Calculated properties

| Crystal | Space group | System | Theory | Remark | Result |
|---|---|---|---|---|---|
| silanol-terminated SiO2 (α-cristobalite, (101) face) with 4.9 single ≡Si–OH sites per nm² | - | O atom (in CHCoO2; bonded to C and Co; one of 2 alike) of the adsorbed product of the step O-Co(C5H5)* + HCOOH → O-Co(O2CH)* + CpH (earlier: CoCp2 binds at O-H and loses Cp as CpH), coverage 0.61 per nm² | r2SCAN ΔSCF on r2SCAN+rVV10 geometries | not checked against measurements; the product may have lower forms | O 1s XPS chemical shift referenced to the O atom bonded to C in the free HCOOH molecule -0.77 eV; O 1s CLS in the initial-state approximation, relative to O bonded to C in isolated HCOOH molecules 0.63 eV; final-state contribution to the O 1s core-level shift relative to O bonded to C in gas-phase HCOOH -1.40 eV |
| bilayer of GaSe-type GaInS2 (S-In-Ga-S from the bottom) on SnSe2 sliding from AbC AccA to AbC BaaB stacking | - | sites lettered from the bottom, anions in capitals, strained to a common lattice | rev-vdW-DF2 | not checked against measurements | lattice parameter a 3.783 Å; Δ(V_vac,top − V_vac,bottom) -41.0 mV; out-of-plane 2D switchable polarisation (magnitude of ΔPz/2) 0.181 pC/m |
| germanium | - | palladium substitutional, in its lowest form at each charge | HSE06 | the spin is unsure | thermodynamic transition level ε(+1/0) relative to the valence band maximum at a hydrostatic volumetric strain of -1.5% 0.064 eV; thermodynamic transition level ε(+1/0) relative to the valence band maximum at a hydrostatic volumetric strain of +1.5% 0.082 eV; thermodynamic transition level (+1/0) relative to the valence band maximum, uniaxial stress along [110] giving +1% strain, energetically preferred orientation 0.028 eV |
| zinc-blende carborundum | - | substitutional chromium impurity at the silicon site, neutral, 2 unpaired electrons | PBEsol (partly with r2SCAN force constants) + T-matrix | not checked against measurements; leaves out scattering by the defect's spin or reorientation; from a small supercell, whose images affect the defect strongly | lowest phonon resonance frequency (sharp or broad resonance) in the scattering phase shifts 6.6 THz |
| Si-N bond breaking in silicon nitride (modeled by the cluster Si(NH2)(OH)2-N(SiH3)2) by an aqueous etchant of HF plus H3PO4 | - | 3 further explicit waters, etchant at 1 mol/L, its parts already together, associative path | ωB97M-V/C-PCM//B3LYP-D4 | this method missed its lab check | ΔG of the product complex vs. separated reactants (25 °C) -55.1 kJ mol⁻¹ |
| aluminium nitride | - | native nitrogen interstitial next to a substitutional gallium impurity at the aluminum site, charge +2, spin 1/2, about C1 symmetry, nucleus: Ga with 3 N at 1.86 to 1.87 Å, part of the defect, 2.44 Å from the atom with the most spin | HSE06 | - | ⁶⁹Ga quadrupole coupling constant 108 MHz; quadrupole asymmetry parameter 0.07; N↑ − N↓ in the atom's Voronoi cell -0.001 electrons; site-projected net spin of p character (PAW sphere) -0.001 electrons |
| reaction Sc(cyclo[CCHCHCHCH])CpCl* → ScCpCl* + cyclo[CCHCHCHCH]* on Sc/Si-terminated ScSi(010) (axes c < a < b) | - | - | harmonic transition-state theory on rev-vdW-DF2 | this method missed its lab check on barriers; the saddle has no imaginary mode on a rigid slab; DFT didn't follow the whole path | log10 of the rate constant of the forward reaction in s⁻¹ at 200 °C 0.2; log10 of the rate constant of the forward reaction in s⁻¹ at 300 °C 2.5; log10 of the rate constant of the forward reaction in s⁻¹ at 400 °C 4.1; log10 of the backward rate constant in site⁻¹ s⁻¹ at 300 °C and unit coverages 10.3 |
| bare Ir(111) | - | C atom (in C6H18N3Si; bonded to 3 H and N; C-N 1.45 Å) of reacted SiH(NMe2)3 (split into C6H18N3Si (on Ir) and H (on Ir)), coverage 0.98 per nm² | RPBE ΔSCF on r2SCAN+rVV10 geometries | not checked against measurements; other products may be lower; the hole is probably overscreened in this small cell | work-function-corrected C 1s BE shift (adsorbate-free surface Φ added) relative to C coordinated to 3 H and one N in tris(dimethylamino)silane (TDMAS) vapor -0.01 eV |
| SiO2 on Si(001) | - | Si dangling bond (backed by three Si, a centre of the Pb family) near the interface, 0.9 Å into the Si from interface 1, total charge 0, reaction: Si-F + H2O → Si-OH + HF | HSE06 | one path at one site in one model; the reactants have a lower arrangement; not checked against measurements | ΔE‡ (forward) 0.86 eV |
| amorphous InGaZnO4 with a surface OH density of 6.9 nm⁻² | - | reaction O-H* + ZrCl4 → O-ZrCl3* + HCl (first ligand exchange), 1.16 nm² cell | HSE06-D3(BJ)//r2SCAN+rVV10 | not checked against measurements; includes a rearrangement of the surface; one patch of a glass that a learned potential made; other bonds change too | reactant Ead (negative for exothermic adsorption) -3.15 eV |
| a free-standing (101) film of 6 cation layers cut from tetragonal (P42/nmc) ZrO2 | - | indexed on a 3.6 × 3.6 × 5.2 Å cell, with 2 H2O taken up on each face, doped with 1 Al for Zr and 1 interstitial H per 45 Å² cell, dopants in the middle layers | PBEsol on r2SCAN+rVV10 geometries | not checked against measurements; the doped film is only metastable | dopant solution energy (sources: corundum and H2O, sink: monoclinic ZrO2) 1.088 eV per Al |
| chlorine-passivated Si(100)-2×1 surface with a single Cl on every dimer atom | - | Cl atom (in Cl2Si; bonded to Si; one of 2 alike) of reacted SiCl2 (turned into Cl3Si (with Cl from the slab, on Si)), coverage 0.85 per nm² | HSE06 ΔSCF on r2SCAN+rVV10 geometries | not checked against measurements; other products may be lower | Cl 2p3/2 XPS chemical shift referenced to the Cl atom bonded to Si in the free SiCl2 molecule -1.03 eV |
| the reaction SiH4* → SiH3* + H* on Si-terminated tetragonal MoSi2(112) precovered with 9.7 CO per nm² | - | 1.24 nm² cell | r2SCAN+rVV10//rev-vdW-DF2 | the same calculation in rev-vdW-DF2 missed its lab check on clean surfaces' barriers; the surface itself rearranges; an adsorbed state may be short-lived; the layer has a lower arrangement that the search missed; may include a further rebuilding of the surface; the top lies below the separated reactants or products | reaction barrier measured from the adsorbed reactant 1.02 eV |
| gallium mononitride | P63mc | ordered alloy with Al on 1 of 8 Ga sites, wurtzite structure, neutral Ga7AlN8 cell of symmetry P3m1, in tension along [0001], other stresses relaxed | r2SCAN | - | transverse strain ε_[2-1-10] under an applied tensile strain of 1% -0.2 %; transverse strain ε_[2-1-10] under an applied tensile strain of 2.5% -0.4 %; transverse strain ε_[2-1-10] under an applied tensile strain of 5% -0.8 %; transverse strain ε_[2-1-10] under an applied tensile strain of 7.5% -1.0 %; transverse strain ε_[2-1-10] under an applied tensile strain of 10% -1.2 %; transverse strain ε_[2-1-10] under an applied tensile strain of 12.5% -1.3 % |
| cubic ordered AlSb0.125As0.875 | F-43m | substitutional bismuth impurity at the antimony site, an ordered alloy | DD-RSH-CAM | - | shortest Bi–Al separation, defect charge 0 2.63 Å; displacement of Bi from the lattice site in charge state 0 0.01 Å |
| amorphous In-Ga-Zn oxide (In:Ga:Zn = 1:4:1) | - | O atom (neighbours Ga at 1.99 Å (which has 5 O), Ga at 2.00 Å (5 O), In at 2.11 Å (5 O)), defect-free, quenched sample 8, 1 eV broadening, energy scale calibrated to ZnO's measured peak | LAK with a full core hole on r2SCAN geometries | not checked against measurements; a learned potential made the glass | O K-edge σ_abs at peak 1 of 4 0.94 Mb; O K-edge XAS peak cross-section (peak 2 of 4) 0.86 Mb; O K-edge absorption cross section at the 3rd of 4 peaks 0.79 Mb; oxygen K-edge X-ray absorption cross section at peak 4 of 4 0.52 Mb |
| amorphous In-Ga-Zn oxide (In:Ga:Zn = 3:1:2) | - | O atom (neighbours Ga at 1.86 Å (which has 4 O), Ga at 1.89 Å (4 O), Ga at 1.98 Å (3 O); 3.29 Å from the defect) at an O vacancy (charge 0; the missing O was bonded to 2 In, 1 Ga and 1 Zn; nearest metals In at 1.7 Å, Ga at 1.8 Å, In at 2.7 Å, Zn at 2.7 Å and Ga at 3.6 Å) | HSE06 on r2SCAN geometries | such values missed their lab check; a learned potential made the glass | ¹⁷O NMR quadrupolar coupling parameter C_Q 4.93 MHz; η (EFG) 0.48 |
| bare (010) face of beta-Ga2O3 | - | surface Ga atom (bonded to 3 O, and to F of the adsorbate; 0.1 Å above the adsorbate-free surface's top heavy atom) beside reacted MoF6 (split into F4Mo (on Ga and O) and 2 × F (on Ga)), coverage 0.73 per nm² | r2SCAN ΔSCF on r2SCAN+rVV10 geometries | its lab check passed, but had no case like this; the surface is metastable, as it has a lower form; other products may be lower | Ga 2p3/2 binding energy shift relative to the substrate peak -0.49 eV; Ga 2p3/2 core-level shift excluding final-state screening, relative to the same line of the substrate -0.78 eV; final-state contribution to the Ga 2p3/2 core-level shift relative to the substrate peak 0.29 eV |
| Al(C2H5)3 adsorbed on Al/Co-terminated CoAl(110) precovered with 4.4 C2H5 per nm² | - | 0.91 nm² cell | rev-vdW-DF2 | an adsorbed state may be short-lived; it may split as it lands | length of the Al–C bond in the adsorbed state 1.98 Å; length of the C–C bond in the adsorbed state 1.54 Å |
| Al2O3 film on the GaN(0001) substrate | - | Ga atom (bonded to 1 O at 1.91 Å and 3 N at 1.95 to 1.97 Å; 5.2 Å from the defect's centre; 0.8 Å into the GaN from the interface at the Ga face (0001) of GaN) at a Ga vacancy (charge +3; 6.1 Å into the GaN from the interface at the Ga face (0001) of GaN) in a stack | PBEsol ΔSCF on HSE06 geometries | atoms' shifts narrowly missed their lab check; one small model of the interface; the glass has partly ordered; atoms move off their sites | Ga 2p XPS chemical shift relative to the average binding energy inside defect-free GaN 1.25 eV; initial-state contribution to the Ga 2p core-level shift relative to the mean line position inside defect-free GaN 1.02 eV; Ga 2p core-level shift due to final-state screening, measured from the interior average of the GaN with the defect absent 0.23 eV |
| a-InGaZnO (In:Ga:Zn = 1:1:2) | - | H atom (neighbours Ga at 1.55 Å (which has 3 O), In at 2.09 Å (3 O); nearest O at 2.81 and 2.84 Å) at an O vacancy holding one H (charge -1; as H on metal; the missing O was bonded to 1 In, 1 Ga and 1 Zn; nearest metals Ga at 1.7 Å, In at 2.2 Å, Zn at 2.4 Å, Zn at 3.1 Å and Zn at 3.2 Å) | r2SCAN | such values missed their lab check, which had only other elements; a learned potential made the glass; it may ionize in a larger cell; metals trap two of the electrons, and in HSE06 such forms are almost never as stable as charge +1 | C_Q (e²qQ/h) of ²H 0.095 MHz; η (EFG) 0.04 |
| adsorbate-free monoclinic HfO2(-111) | - | band of the antisymmetric C-H stretch of CH3 bonded to N (the highest in wavenumber of 3 such; 2 modes per cell) at the reacting site after the step SiMe2(NMe2)2 → SiMe2(NMe2)* + NMe2*, 1.3 nm² cell | r2SCAN+rVV10 | such values missed their lab check in r2SCAN+rVV10; the product may have lower forms | intensity-weighted ⟨ν̃_harm⟩ 3123 cm^-1; ν_anh (Morse estimate) 2993 cm^-1; harmonic band position after H → D exchange 2315 cm^-1 |
| thermal Rh ALD on Rh(100) with [Rh(hfac)(CO)2] as precursor and Si2H6 as co-reactant | - | doses: 10 Pa for 2 s then 100 Pa for 10 s, with 5 s purges, hfac: hexafluoroacetylacetonate | a mean-field microkinetic model on rev-vdW-DF2 (worse than guessing on published processes) | this model missed its lab check; the model has no sink for the precursor's carbon, so any that stays limits growth; no growth of Rh, with solid RhSi favoured; that may be false, as this functional puts deposition too far uphill | net Rh deposition per ALD cycle at 200 °C 0.00 atoms/nm²; net Rh deposition per ALD cycle at 300 °C 0.00 atoms/nm²; net Rh deposition per ALD cycle at 400 °C 0.00 atoms/nm² |
| tetragonal (P42/nmc) ZrO2 with Sc on 3.12% of the cation sites and V on 3.12% of the cation sites | - | stress-free, one quasi-random Zr30ScVO64 cell | r2SCAN | the same calculation in r2SCAN+rVV10 missed its lab check | energy relative to the polar orthorhombic Pca2_1 phase 5.9 meV per formula unit |
| clean Cu2O(111) | - | etch step CF4(g) → CF3 (near the surface, with no covalent bond to it) + F (on 1 Cu), with the surface's Cu-Cu and Cu-Cu formed (CF4 breaking its C-F bond), 1.24 nm² cell | r2SCAN+rVV10 | the surface is metastable, as it has a lower form | highest occupied level of the slab relative to the vacuum level before reaction -5.20 eV; position of the slab's lowest empty level prior to reaction, with the vacuum level set to zero -4.31 eV; change in outward dipole moment per cell from the initial surface to the transition state -0.08 e Å |
| beta-Si3N4 | P63/m | B on Si's site next to C on N's site, on the N site with 3 Si neighbours at a mean 1.73 Å, net spin 1 μB at charge +1 and 0 μB at charge 0 | HISS + one-dimensional multiphonon theory with HSE06 coupling | the carrier changes its orbital on the way; from an extrapolated curve; such values missed their lab check badly, and real capture can be far faster | direct multiphonon hole capture cross-section at 300 K, charge state 0 7.6e-17 cm² |
| fluorinated bixbyite Y2O3(111), with 3.1 bridging F per nm² | - | etch step *YF + HF(g) → *YF-F + H (on 1 O), where F is shared with Y and Y (HF splitting its H-F bond), at a site with one Y that starts bonded to O at 2.21, O at 2.27, O at 2.30, O at 2.32, O at 2.34 and F at 2.40 Å, 1.94 nm² cell | r2SCAN+rVV10 | charges from the smooth valence density | total Bader charge Q of the gas-derived atoms in the adsorbed-product structure -0.20 e |
| O vacancy near the interface of SiO2 on polar 4H-SiC surfaces | - | 3.1 Å into the amorphous SiO2 from interface 1, the Si face, (0001), of 4H-SiC against SiO2, total charge 0, reaction: Si-Si + NH3 → Si-NH2 + H-Si | r2SCAN+rVV10 | one path at one site in one model; the bonds that change differ from those named; an end point may not be fully relaxed; not checked against measurements | ETS relative to neutral site + NH3(g) 1.47 eV |
| MoC | P-6m2 | Os migration by the vacancy mechanism, on C's site, paired with a vacancy of C | RPBE on r2SCAN geometries | not checked against measurements; the host rearranges differently round the pair and the lone vacancy | vacancy–solute binding energy, positive for attraction 1.28 eV |
| IrSi | Pnma | interstitial Mn | r2SCAN | not checked against measurements | Mn defect formation energy (reference: elemental bulk Mn) 1.55 eV |
| tungsten (110) surface with half a monolayer of oxygen adsorbed in three-fold hollows in a (2×1) pattern | - | reaction AlMe3 → AlMe2* + Me* (dissociative adsorption), 1.13 nm² cell | r2SCAN+rVV10 | not checked against measurements; a more strongly bound state lies off this path | pre-reaction adsorption energy, negative when bound -1.14 eV |
| alpha-aluminum(III) oxide | R-3c | substitutional manganese impurity at the aluminum site, charge +1, spin 3/2, about C3 symmetry, nucleus: Al with 6 O at 1.83 to 2.02 Å, 2.66 Å from the atom with the most spin | HSE06 | - | ²⁷Al CQ 4.67 MHz; quadrupole asymmetry parameter 0.00; N↑ − N↓ in the atom's Voronoi cell 0.002 electrons; PAW-sphere s spin population of the atom 0.001 electrons; site-projected net spin of p character (PAW sphere) 0.001 electrons |